Simulation summary

| compound | case | theory | remark | ⁷¹Ga C_Q [MHz] | asymmetry parameter η of the electric field gradient tensor |
|---|---|---|---|---|---|
| amorphous InGaZnO₄ (a-InGaZnO₄) | Ga atom (bonded to 5 O; 2.50 Å from the defect) at an O vacancy holding two H (charge +2; as one H on metal and a hydroxyl; the missing O was bonded to 2 In and 1 Ga; nearest metals Ga at 1.8 Å, In at 2.1 Å, In at 3.0 Å, Ga at 3.7 Å and Ga at 3.7 Å) | r²SCAN | such values missed their lab check; a learned potential made the glass | -3.3 | 0.50 |